Simulation summary

Crystal & Case & Method & Remark & Result \\
\hline
Zn2SnO4 (P4122) containing 7.7×10²⁰ cm⁻³ substitutional Sb on Zn sites (3.12% site fraction) & dopants: neutral and periodic, site neighbors: 4 O, lattice: undoped r2SCAN, site symmetry: 2, SOC: off & LAK on r2SCAN geometries & not checked against measurements & theoretical average position of the impurity-derived gap band with respect to the valence band top 1.03 eV; theoretical lower edge of the in-gap impurity band relative to the VBM 0.80 eV; theoretical highest energy of the in-gap dopant band relative to the VB edge 1.09 eV; occupancy of the in-gap impurity band 100 %; proportion of the impurity-induced gap states residing on antimony 29 %; fraction of the in-gap impurity band localized on the nearest neighbors of Sb 47 % \\
Si (Fd-3m) with O on 3.12% of the Si sites (1.5×10²¹ cm⁻³) & periodic array of neutral dopants, at the undoped r2SCAN lattice, site symmetry mm2, no spin-orbit coupling & r²SCAN & not checked against measurements; the host is distorted throughout the cell & theoretical average position of the impurity-derived gap band with respect to the valence band top 0.80 eV; theoretical lower edge of the in-gap impurity band relative to the VBM 0.57 eV; theoretical highest energy of the in-gap dopant band relative to the VB edge 1.18 eV; occupancy of the in-gap impurity band 0.0 %; proportion of the impurity-induced gap states residing on oxygen 2 %; fraction of the in-gap impurity band localized on the nearest neighbors of O 46 % \\